Simulation summary

[r²SCAN] GaIn5As2Sb4 (C2): minimum distance between any two atoms = 2.533 angstrom
[HISS] GaIn7Se5S3 (Pm), two-dimensional crystal, 2-layer slab: calculated band gap Eg = 2.29 eV
[PBEsol+D3(BJ)] ordered ZnSe0.5Te0.5 (Cm), neutral Te monovacancy (site 1 of 3), 36-site supercell, all Δμ = 0 relative to the elemental phases (remark: doubtful: it includes the strain energy of another functional's geometry): formation energy E_f = 2.96 eV
[HSE06+D3(BJ)] GeSi5C6 (Cm), Al substituting for Si (site 4 of 5), dopant: Al, 6.67%: density of states within about 0.4 eV of the Fermi energy = 0.051 states/eV per atom
[HSE] (3 1 1) alpha-Ta surface, film 5.4 angstroms in thickness (remark: doubtful: it includes the strain energy of another functional's geometry): surface energy per unit area = 3.04 J m⁻² [expt.: Ta (Im-3m): mean surface energy = 2.5 J/m² (at the melting point)]
[optPBE-vdW] (0 1 0) TlNa2As surface (P21/m), film 11.3 angstroms in thickness: conduction band minimum below the vacuum level = 3.10 eV
[HSE] Mo2As3 (C2/m): formation energy per atom = -0.34 eV/atom
[MACE-MPA-0 (machine-learned potential)] Hf2RuSi2 (P4/mbm): min. optical phonon freq. at Γ (imag. as negative) = 48.30 1/cm